When Ba2Ag(10-10) surface (P-3m1) (t_film = 4.1 Å) is calculated with HSE, the DOS within ~0.2 eV of E_F is 1.628 states/eV per atom. When Nb5Bi(100) surface (Cmmm) (t_film = 9.2 Å) is calculated with GGA-PBEsol, the DOS within ~0.2 eV of E_F is 0.924 states/eV per atom. When La4SnSe3(100) surface (I4/mmm) (t_film = 15.4 Å) is calculated with r2SCAN+SOC, the DOS within ~0.2 eV of E_F is 0.462 states/eV per atom. We ran HSE on MgYNiCu (F-43m) and found that its DOS within ~0.2 eV of E_F is 0.563 states/eV per atom and its mean carrier speed at the Fermi energy is 6.475 10⁵ m/s. We ran HSE on the (110) surface of LaSc5Al4 (P4/mmm) (9.5 Å film) and found that its DOS within ~0.2 eV of E_F is 0.582 states/eV per atom. We ran LDA on TaCoNiAl(110) surface (F-43m) (t_film = 6.3 Å) and found that its DOS within ~0.2 eV of E_F is 0.706 states/eV per atom. When a two-dimensional (2D) nanosheet of WReS2Se2 (Cm) (N = 2 layers) is calculated with rev-vdW-DF2, the DOS within ~0.2 eV of E_F is 0.445 states/eV per atom. When LaZn4(110) surface (Cmcm) (t_film = 15.9 Å) is calculated with GGA-PBEsol, the DOS within ~0.2 eV of E_F is 0.651 states/eV per atom. We ran r2SCAN+D3(BJ)-ATM on V5Si(010) surface (Cmmm) (t_film = 18.3 Å) and found that its DOS within ~0.2 eV of E_F is 0.961 states/eV per atom. When VZnGa2(100) surface (I-4m2) (t_film = 5.4 Å) is calculated with GGA-PBEsol, the DOS within ~0.2 eV of E_F is 0.778 states/eV per atom, the DOS spin polarization near E_F is -13.19 % and the largest single-site spin moment (m_max) is 1.852 μ_B. When the (100) surface of TaNb2Si2 (P4/mbm) (13.4 Å film) is calculated with r2SCAN+SOC, the DOS within ~0.2 eV of E_F is 0.508 states/eV per atom. When Ca3Pd2Ag (P4/mmm) is calculated with HSE, the DOS within ~0.2 eV of E_F is 0.311 states/eV per atom. We ran GGA-PBEsol on Ba2InO4 (I4/mmm) and found that its DOS within ~0.2 eV of E_F is 1.107 states/eV per atom. When the (010) surface of ZrTe2 (zirconium ditelluride) (C2/m) (t_film = 11.6 Å) is calculated with GGA-PBEsol, the DOS within ~0.2 eV of E_F is 0.309 states/eV per atom. We ran HSE12s on a film with its surfaces parallel to the (001) planes of YSc2Te4 (thickness: approx. 13 Å, indexing: ordered cell, substitution: S for outermost Te) and found that its DOS within ~0.2 eV of E_F is 0.491 states/eV per atom. We ran r²SCAN on the (110) surface of SrCa5Mg4 (P4/mmm) (5.6 Å film) and found that its DOS within ~0.2 eV of E_F is 0.940 states/eV per atom. We ran HSE on L12 AgCu3 and found that its DOS within ~0.2 eV of E_F is 0.265 states/eV per atom. When a (001) film of ScIrAl2 (about 14 Å thick (on the ordered crystal's own axes), with Ga for the outermost Al) is calculated with GGA-PBEsol, the DOS within ~0.2 eV of E_F is 0.548 states/eV per atom. When the (11-20) surface of Y2SiSe (R-3m) (8.1 Å film) is calculated with LDA, the DOS within ~0.2 eV of E_F is 0.467 states/eV per atom. When the (11-20) surface of BaRhZn2 (R3m) (8.7 Å film) is calculated with SG4, the DOS within ~0.2 eV of E_F is 0.483 states/eV per atom. We ran LDA on the (110) surface of RhAl4Ge (I41/amd) (8.4 Å film) and found that its DOS within ~0.2 eV of E_F is 0.314 states/eV per atom. We ran WC+SOC on a film with its surfaces parallel to the (10-10) planes of Hf2AlB6 (thickness ≈ 9 Å, indexed as {11-20} in the underlying hexagonal cell, Nb substituted for the outermost Hf) and found that its DOS within ~0.2 eV of E_F is 0.326 states/eV per atom. We ran r²SCAN on Li3SmBi2 (P-3m1) and found that its DOS within ~0.2 eV of E_F is 0.896 states/eV per atom, its DOS spin polarization near E_F is 77.71 % and its largest single-site spin moment (m_max) is 5.254 μ_B. We ran GGA-PBEsol on the (10-10) surface of UPtAl (P-62m) (5.9 Å film) and found that its DOS within ~0.2 eV of E_F is 2.578 states/eV per atom, its DOS spin polarization near E_F is 65.01 % and its largest single-site spin moment (m_max) is 2.301 μ_B.